Simulation summary

Ba₂Sc₂O₅ [Pbam, #55] by r2SCAN -> effective mass of electrons along the crystallographic c axis 0.74 m0, effective electron mass in the a direction 1.3 m0, b-axis electron effective mass 1.9 m0
MnCo2Ni5 [Fmm2] by r2SCAN -> number of electrons in occupied 3d states per Mn atom 5.7, centroid of the occupied Mn 3d PDOS (EF = 0) -2.70 eV, number of electrons in occupied 3d states per Co atom 7.7, centroid of the occupied Co 3d PDOS (EF = 0) -2.93 eV, number of electrons in occupied 3d states per Ni atom 8.8, centroid of the occupied Ni 3d PDOS (EF = 0) -2.42 eV
Mn₂Fe₄Ge₂C [Fmmm, #69] by r2SCAN -> C44 22.2 GPa, C55 47.9 GPa
Tl₂InVBr₆ [P1̄, #2] by HSE06 -> computed band-gap energy 1.51 eV
Ba₂AuGaP [P2₁/m, #11] by r2SCAN+rVV10 -> electronic DOS at the Fermi energy 0.40 per eV per atom
K3PuF6 [P21/c] by r2SCAN -> energy offset ΔE to the next same-spin valence band 0.00 eV
LaAuO [P4/nmm, #129] by r2SCAN -> energy above the hull (EAH) 0.0 meV atom⁻¹, crystal binding energy relative to isolated atoms 5.80 eV/atom, density 9.42 g/cm3, E_form (SOC) -2.381 eV/atom
Zr₂PdCu₃In₂ [P4̄m2, #115] by r2SCAN -> reflectance at a wavelength of 450 nm 40 %, reflectance at a wavelength of 550 nm 40 %, reflectance at a wavelength of 633 nm 48 %, reflectance at a wavelength of 650 nm 49 %
K3Sb4O10(BO3) [P-1] by r2SCAN with spin–orbit coupling -> r²SCAN bandgap including SOC 2.89 eV
Ba₂MgIn₂As₄ [C2/m, #12] by r2SCAN with spin–orbit coupling -> SOC-induced valence-band spin splitting 0.00 meV, VB spin-splitting coefficient α 0.00 eV Å, spin-orbit-induced spin splitting in the conduction band 0.00 meV, spin-splitting coefficient α for conduction electrons 0.00 eV Å
Na₂PuZrTe₄ [P2/m, #10] by r2SCAN+rVV10 -> average Bader volume of Na 10.0 Å^3, average Bader volume of Pu 22.9 Å^3, average Bader volume of Zr 16.6 Å^3, average Bader volume of Te 45.4 Å^3
Sr₂Pd₃PtSn₄ [P4̄m2, #115] by r2SCAN -> Fermi-level DOS projected onto Sr 4d orbitals (per eV per Sr atom) 0.41, Fermi-level DOS projected onto Pd 4d orbitals (per eV per Pd atom) 0.24, Fermi-level DOS projected onto Pt 5d orbitals (per eV per Pt atom) 0.34, Fermi-level DOS projected onto Sn 5s orbitals (per eV per Sn atom) 0.054, Fermi-level DOS projected onto Sn 5p orbitals (per eV per Sn atom) 0.50
Au₂In₂SeS₃ [C2, #5] by r2SCAN+rVV10 -> hole effective mass at 12° from the c axis 1.5 m0, b-axis hole effective mass 1.6 m0, mh* (12° from a*) 2.5 m0
CsCaPuBr₆ [P3̄1c, #163] by r2SCAN+U -> number of electrons in occupied 5p states per Cs atom 6.0, Cs 5p-band center vs. VBM (occupied states) -7.38 eV, number of electrons in occupied 6d states per Pu atom 1.8, number of electrons in occupied 5f states per Pu atom 5.2, Pu 5f-band center vs. VBM (occupied states) -0.57 eV, number of electrons in occupied 4p states per Br atom 5.5
MgNi2As2 [C2/m] by r2SCAN -> C44 15.7 GPa, C55 26.3 GPa, C66 56.6 GPa, C15 -2.5 GPa, C25 -3.2 GPa, C35 1.2 GPa
Rb₂CeCl₆ [P3̄m1, #164] by r2SCAN+rVV10 -> atomic volume 29.7 Å³/atom
Cu₃TiO₄ [C2/m, #12] by r2SCAN+U -> C11 371 GPa, C12 103 GPa, C13 106 GPa, C22 273 GPa, C23 53.8 GPa, C33 95.8 GPa
Ta₄W₃Mo₄ [C2/m, #12] by r2SCAN -> Fermi-level DOS including spin-orbit effects 0.43 per eV per atom
Pd₅Cu₂Si [Pbam, #55] by r2SCAN -> number of electrons in occupied 4d states per Pd atom 9.4, centroid of the occupied Pd 4d PDOS (EF = 0) -3.08 eV, number of electrons in occupied 3d states per Cu atom 9.8, centroid of the occupied Cu 3d PDOS (EF = 0) -2.17 eV, number of electrons in occupied 3p states per Si atom 2.6, centroid of the occupied Si 3p PDOS (EF = 0) -4.77 eV
KBe₂P₃O₁₀ [C2/c, #15] by HSE06 -> computed minimum direct energy gap 7.67 eV, computed band-gap energy (incl. SOC) 7.63 eV
BaNi₂Ir [R3̄m, #166] by r2SCAN -> Drude plasma frequency 3.08 eV, RMS Fermi velocity 2.21 ×10⁵ m/s, ρλ 19.1 ×10⁻¹⁶ Ω m², minimum plasma frequency 1.33 eV, maximum plasma frequency 3.66 eV, resistivity–mean free path product along the best axis 13.5 ×10⁻¹⁶ Ω m²
Nb₂Co₂Zn [P4/mbm, #127] by r2SCAN -> enthalpy of formation -0.08 eV/atom
Ni2Pt6Ga [C2/m] by r2SCAN -> first-neighbor distance r(Pt–Ga) 2.55 angstrom, first-neighbor distance r(Ni–Pt) 2.63 angstrom
C₂₂H₁₈Cr₂HgO₁₀ [P1̄, #2] by r2SCAN+rVV10 -> first-neighbor distance r(H–C) 1.08 angstrom, first-neighbor distance r(C–O) 1.16 angstrom, C–C nearest-neighbor distance 1.41 angstrom, first-neighbor distance r(Cr–C) 1.82 angstrom, first-neighbor distance r(Cr–Hg) 2.72 angstrom